Simulation summary

According to RPA@r2SCAN, GaAl3P2N2 (#139) (remark: doubtful: the cell and its end members may not have kept one structure) has an E_mix (ref. Ga2PN and Al2PN, both P4/mmm) of 1.490 meV atom⁻¹.